DFT results

When HgTl2PbBr4 [C2/m] is calculated with DFT-HSE06, the calculated direct band gap is 2.930 eV and the directionally averaged hole effective mass (harmonic mean) is 0.495 m_0.
When HfZrS2Se2 [C2/m, No. 12] is calculated with HSE06+D3(BJ), the calculated direct band gap is 1.167 eV.
We ran evGW0@r²SCAN on MgIn2Se2Te2 [C2, No. 5] (-1.2% isotropic strain within the (001) plane) and found that its calculated direct band gap is 2.282 eV.
When Ga3Al5P7As [R3m, No. 160] (-1.5% isotropic strain within the (0001) plane) is calculated with DFT-r2SCAN, the calculated direct band gap is 2.335 eV.